α-quartz SiO2 [P3221], interstitial Au, charge 0, spin 1/2, about C1 symmetry by DD-PBE0 on HSE06 geometries (remark: this charge is never the stable one) -> total net spin on gold atoms 0.43 electrons, total net spin on oxygen atoms 0.47 electrons, total net spin on silicon atoms 0.10 electrons
diamond cubic Si, defect pair of interstitial H and a substitutional Au dopant (H<sub>i</sub>–Au<sub>Si</sub>), -1 charge state, S = 1/2, symmetry close to C1 by DD-PBE0 on HSE06 geometries -> total net spin on gold atoms 0.15 electrons, total net spin on hydrogen atoms 0.02 electrons, total net spin on silicon atoms 0.83 electrons